First-principles data

Within r²SCAN, Co2AlB2 (P4/mbm, No. 127) is found to have a partial DOS of Co 3d states at E_F per eV and Co atom of 0.59, a partial DOS of Al 3p states at E_F per eV and Al atom of 0.093 and a partial DOS of B 2p states at E_F per eV and B atom of 0.13.

Within r²SCAN, ZrAl2B6 (P6/mmm, No. 191) is found to have a partial DOS of Zr 4d states at E_F per eV and Zr atom of 0.48, a partial DOS of Al 3p states at E_F per eV and Al atom of 0.048 and a partial DOS of B 2p states at E_F per eV and B atom of 0.10.

Fe3Co4Ir (P4/mmm, No. 123) was studied in r²SCAN, where its partial DOS of Fe 3d states at E_F per eV and Fe atom equals 0.55, its partial DOS of Co 3d states at E_F per eV and Co atom equals 0.51 and its partial DOS of Ir 5d states at E_F per eV and Ir atom equals 0.89.

Within r²SCAN, Ru2CuZn9 (P4/mmm, No. 123) is found to have a partial DOS of Ru 4d states at E_F per eV and Ru atom of 1.23, a partial DOS of Cu 3d states at E_F per eV and Cu atom of 0.058 and a partial DOS of Zn 3d states at E_F per eV and Zn atom of 0.009.

LaNi3Ga2 (P6/mmm, No. 191) was studied in r²SCAN, where its partial DOS of La 5d states at E_F per eV and La atom equals 0.66, its partial DOS of La 4f states at E_F per eV and La atom equals 0.064, its partial DOS of Ni 3d states at E_F per eV and Ni atom equals 0.45, its partial DOS of Ga 4s states at E_F per eV and Ga atom equals 0.034 and its partial DOS of Ga 4p states at E_F per eV and Ga atom equals 0.31.

Within r2SCAN+rVV10, Co2VTe3 (P21/m, No. 11) is found to have a partial DOS of Co 3d states at E_F per eV and Co atom of 0.70, a partial DOS of V 3d states at E_F per eV and V atom of 0.34, a partial DOS of Te 5s states at E_F per eV and Te atom of 0.007 and a partial DOS of Te 5p states at E_F per eV and Te atom of 0.16.

La2FeIr4Ge3 (P-4m2) was studied in r²SCAN, where its partial DOS of La 5d states at E_F per eV and La atom equals 0.70, its partial DOS of La 4f states at E_F per eV and La atom equals 0.076, its partial DOS of Fe 3d states at E_F per eV and Fe atom equals 0.81, its partial DOS of Ir 5d states at E_F per eV and Ir atom equals 0.31, its partial DOS of Ge 4s states at E_F per eV and Ge atom equals 0.031 and its partial DOS of Ge 4p states at E_F per eV and Ge atom equals 0.33.

Within r2SCAN+rVV10, SrLa2As2 (P4/mbm) is found to have a partial DOS of Sr 4d states at E_F per eV and Sr atom of 0.36, a partial DOS of La 5d states at E_F per eV and La atom of 0.52, a partial DOS of La 4f states at E_F per eV and La atom of 0.046, a partial DOS of As 4s states at E_F per eV and As atom of 0.004 and a partial DOS of As 4p states at E_F per eV and As atom of 0.055.

Within r²SCAN, HfRu4Ga3 (Pmmm, No. 47) is found to have a partial DOS of Hf 5d states at E_F per eV and Hf atom of 0.16, a partial DOS of Ru 4d states at E_F per eV and Ru atom of 1.23, a partial DOS of Ga 4s states at E_F per eV and Ga atom of 0.016 and a partial DOS of Ga 4p states at E_F per eV and Ga atom of 0.15.

Within r²SCAN, Tc3NiP4 (Pm, No. 6) is found to have a partial DOS of Tc 4d states at E_F per eV and Tc atom of 0.43, a partial DOS of Ni 3d states at E_F per eV and Ni atom of 0.16 and a partial DOS of P 3p states at E_F per eV and P atom of 0.058.

V3Mo3Si2 (Pmm2, No. 25) was studied in r²SCAN, where its partial DOS of V 3d states at E_F per eV and V atom equals 0.57, its partial DOS of Mo 4d states at E_F per eV and Mo atom equals 0.32 and its partial DOS of Si 3p states at E_F per eV and Si atom equals 0.075.

Within r²SCAN, CaMgAu (P-62m, No. 189) is found to have a partial DOS of Ca 3d states at E_F per eV and Ca atom of 0.53 and a partial DOS of Au 5d states at E_F per eV and Au atom of 0.041.

Within r²SCAN, VCo3 (P63/mmc) is found to have a partial DOS of V 3d states at E_F per eV and V atom of 0.29 and a partial DOS of Co 3d states at E_F per eV and Co atom of 0.82.

Within r²SCAN, Ce3Ni13B2 (P6/mmm, No. 191) is found to have a partial DOS of Ce 5d states at E_F per eV and Ce atom of 0.51, a partial DOS of Ce 4f states at E_F per eV and Ce atom of 1.53, a partial DOS of Ni 3d states at E_F per eV and Ni atom of 0.57 and a partial DOS of B 2p states at E_F per eV and B atom of 0.26.

LaNi3Cu2 (Cmmm, No. 65) was studied in r²SCAN, where its partial DOS of La 5d states at E_F per eV and La atom equals 0.38, its partial DOS of La 4f states at E_F per eV and La atom equals 0.044, its partial DOS of Ni 3d states at E_F per eV and Ni atom equals 0.55 and its partial DOS of Cu 3d states at E_F per eV and Cu atom equals 0.11.

CaZnAl (R-3m, No. 166) was studied in r²SCAN, where its partial DOS of Ca 3d states at E_F per eV and Ca atom equals 0.49, its partial DOS of Zn 3d states at E_F per eV and Zn atom equals 0.009 and its partial DOS of Al 3p states at E_F per eV and Al atom equals 0.34.

BaPdSi (P213, No. 198) was studied in r²SCAN, where its partial DOS of Ba 5d states at E_F per eV and Ba atom equals 0.22, its partial DOS of Pd 4d states at E_F per eV and Pd atom equals 0.097 and its partial DOS of Si 3p states at E_F per eV and Si atom equals 0.28.

Ti4Co2In5 (P2/m, No. 10) was studied in r²SCAN, where its partial DOS of Ti 3d states at E_F per eV and Ti atom equals 0.67, its partial DOS of Co 3d states at E_F per eV and Co atom equals 0.30, its partial DOS of In 5s states at E_F per eV and In atom equals 0.019 and its partial DOS of In 5p states at E_F per eV and In atom equals 0.15.

Within r²SCAN, Sr2AgIn4Al3 (P-4m2, No. 115) is found to have a partial DOS of Sr 4d states at E_F per eV and Sr atom of 0.29, a partial DOS of Ag 4d states at E_F per eV and Ag atom of 0.055, a partial DOS of In 5s states at E_F per eV and In atom of 0.046, a partial DOS of In 5p states at E_F per eV and In atom of 0.28 and a partial DOS of Al 3p states at E_F per eV and Al atom of 0.21.

Y5NiPb3 (P63/mcm, No. 193) was studied in r²SCAN, where its partial DOS of Y 4d states at E_F per eV and Y atom equals 1.02, its partial DOS of Ni 3d states at E_F per eV and Ni atom equals 0.41, its partial DOS of Pb 6s states at E_F per eV and Pb atom equals 0.015 and its partial DOS of Pb 6p states at E_F per eV and Pb atom equals 0.19.

IrPd2Al4 (Cmmm, No. 65) was studied in r²SCAN, where its partial DOS of Ir 5d states at E_F per eV and Ir atom equals 0.32, its partial DOS of Pd 4d states at E_F per eV and Pd atom equals 0.16 and its partial DOS of Al 3p states at E_F per eV and Al atom equals 0.23.

Ca2CuAu3 (Fmmm, No. 69) was studied in r²SCAN, where its partial DOS of Ca 3d states at E_F per eV and Ca atom equals 0.24, its partial DOS of Cu 3d states at E_F per eV and Cu atom equals 0.060 and its partial DOS of Au 5d states at E_F per eV and Au atom equals 0.040.

Within r²SCAN, Cr4ZnGaN2 (P-6m2, No. 187) is found to have a partial DOS of Cr 3d states at E_F per eV and Cr atom of 0.70, a partial DOS of Zn 3d states at E_F per eV and Zn atom of 0.008, a partial DOS of Ga 4s states at E_F per eV and Ga atom of 0.013, a partial DOS of Ga 4p states at E_F per eV and Ga atom of 0.11 and a partial DOS of N 2p states at E_F per eV and N atom of 0.066.

Pd5ZnAs (P4/mmm, No. 123) was studied in r²SCAN, where its partial DOS of Pd 4d states at E_F per eV and Pd atom equals 0.21, its partial DOS of Zn 3d states at E_F per eV and Zn atom equals 0.013, its partial DOS of As 4s states at E_F per eV and As atom equals 0.044 and its partial DOS of As 4p states at E_F per eV and As atom equals 0.40.

Within r²SCAN, Ca3Cu2Zn7 (R-3m, No. 166) is found to have a partial DOS of Ca 3d states at E_F per eV and Ca atom of 0.70, a partial DOS of Cu 3d states at E_F per eV and Cu atom of 0.097 and a partial DOS of Zn 3d states at E_F per eV and Zn atom of 0.008.

Within r²SCAN, SrPtAs (P63/mmc) is found to have a partial DOS of Sr 4d states at E_F per eV and Sr atom of 0.30, a partial DOS of Pt 5d states at E_F per eV and Pt atom of 0.67, a partial DOS of As 4s states at E_F per eV and As atom of 0.029 and a partial DOS of As 4p states at E_F per eV and As atom of 0.78.

Ba2NiSb2 (Ibam, No. 72) was studied in r2SCAN+rVV10, where its partial DOS of Ba 5d states at E_F per eV and Ba atom equals 0.48, its partial DOS of Ni 3d states at E_F per eV and Ni atom equals 1.49, its partial DOS of Sb 5s states at E_F per eV and Sb atom equals 0.041 and its partial DOS of Sb 5p states at E_F per eV and Sb atom equals 0.71.

Within r²SCAN, Ta2BSb (P63/mmc, No. 194) is found to have a partial DOS of Ta 5d states at E_F per eV and Ta atom of 0.33, a partial DOS of B 2p states at E_F per eV and B atom of 0.10, a partial DOS of Sb 5s states at E_F per eV and Sb atom of 0.019 and a partial DOS of Sb 5p states at E_F per eV and Sb atom of 0.27.

Within r²SCAN, Y4RuPt3 (P4/mmm, No. 123) is found to have a partial DOS of Y 4d states at E_F per eV and Y atom of 0.39, a partial DOS of Ru 4d states at E_F per eV and Ru atom of 0.25 and a partial DOS of Pt 5d states at E_F per eV and Pt atom of 0.18.

La2FeIr2 (Immm, No. 71) was studied in r²SCAN, where its partial DOS of La 5d states at E_F per eV and La atom equals 0.66, its partial DOS of La 4f states at E_F per eV and La atom equals 0.064, its partial DOS of Fe 3d states at E_F per eV and Fe atom equals 0.60 and its partial DOS of Ir 5d states at E_F per eV and Ir atom equals 0.27.

ZrNb5 (Cmmm, No. 65) was studied in r²SCAN, where its partial DOS of Zr 4d states at E_F per eV and Zr atom equals 1.32 and its partial DOS of Nb 4d states at E_F per eV and Nb atom equals 1.28.

Within r²SCAN, CaAg2AlS4 (I-42m, No. 121) is found to have a partial DOS of Ag 4d states at E_F per eV and Ag atom of 0.40, a partial DOS of Ca 3d states at E_F per eV and Ca atom of 0.038, a partial DOS of Al 3p states at E_F per eV and Al atom of 0.042 and a partial DOS of S 3p states at E_F per eV and S atom of 0.51.